Calculated properties

Calculations on a Si vacancy (charge +2; 6.4 Å into the 4H-SiC from the interface at the C face (000-1) of 4H-SiC; nearest its centre are C at 0.5 Å, C at 1.6 Å and C at 1.6 Å) in a stack of SiO₂ on the polar planes of SiC (4H polytype) with PBEsol on HSE06 geometries (remark: atoms' shifts narrowly missed their lab check; one small model of the interface; atoms move off their sites) yield a defect-induced C 1s BE shift in the initial-state approximation (one atom, 0.5 Å from the defect center) of 4.22 eV, an initial-state C 1s BE shift due to the defect for the atom with the lower of 2 distinct values 1.6 Å from its center of 1.81 eV, a mean defect-induced chemical shift of the carbon 1s binding energy (initial state, 2 atoms, higher-valued of 2 environments at 1.6 Å from the defect centre) of 1.89 eV, a defect-induced ΔEB(Si 2p) (initial state, averaged over 5 atoms 3.0 Å from the defect center, lower of 2 distinct values there) of 0.85 eV, a defect-induced Si 2p BE shift without final-state effects (one atom 3.0 Å from the defect center, higher signed value of the 2 site types there) of 0.90 eV and a defect-induced C 1s BE shift in the initial-state approximation (one atom, 3.1 Å from the defect center) of 0.98 eV.